Q: What does HSE06+D3(BJ) give for Ga2AlN2Sb (P63mc) (at 1 GPa)?
A: The calculated bandgap is 0.0 eV.

Q: What does DD-r2SCANH give for CuO$_{4}$RbW (I$\bar{4}$, no. 82) (+3% biaxial strain in the (001) plane)?
A: The calculated direct band gap is 4.691 eV.

Q: What does PET-OMat-S (machine-learned potential) give for As$_{4}$GeIn$_{2}$Zn (I$\bar{4}$2m, no. 121) (remark: without LO-TO splitting)?
A: The top zone-centre optical mode is 236 1/cm.

Task: estimate the DFT (PBEsol) result for InB6As3Sb4 (R3m).
Answer: density of electronic states g(E) within roughly 0.4 eV on either side of the Fermi level 0.165 states/eV per atom

Task: estimate the MACE-MPA-0 (machine-learned potential) result for Ag$_{3}$Pt$_{2}$ (I4/mmm, no. 139).
Answer: arithmetic mean of the Voigt and Reuss shear moduli 42.10 GPa, VRH-averaged elastic modulus E 113.6 GPa, stiffness matrix element C11 224.2 GPa, stiffness matrix element C12 58.13 GPa, stiffness matrix element C13 103.4 GPa and stiffness matrix element C33 154.9 GPa

Task: estimate the PBEsol+DMFT result for BaCrCuF$_{6}$ (C2, no. 5).
Answer: largest screened d-shell local moment in the paramagnetic phase 2.932 μ_B and largest equal-time local magnetic moment of any d shell 3.001 μ_B

Task: estimate the AM05+U result for Cs2Na2NiPdSe4 (Pmm2).
Answer: calculated bandgap 0.5 eV

Q: What does DFT (PBEsol) give for PbSi4C5 (Cm)?
A: The harmonic mean of the directional hole effective masses is 0.613 m_0.

Q: What does DFT (PBEsol) give for Pt$_{3}$Si$_{3}$Ti$_{2}$Zr (P3m1, no. 156) (-2% biaxial strain in the (0001) plane)?
A: The effective mass of electrons is 0.46 m_0.

Q: What does MACE-MPA-0 (machine-learned potential) give for Ni7GaAs2 (I4/mmm)?
A: The frequency of the lowest Γ-point optical mode (negative values denote imaginary frequencies) is 99.27 1/cm.

Task: estimate the r2SCAN meta-GGA result for Ba2WCuO6 (I4/mmm) (+2% biaxial strain in the (001) plane).
Answer: net spin moment 0.1 Bohr magnetons per atom

Task: estimate the HSE06+D3 result for S$_{4}$ScTa (P2/m, no. 10).
Answer: shortest Ta nearest-neighbour distance 2.411 Å and maximum first-shell Ta–neighbour separation r$_{max}$ 2.464 Å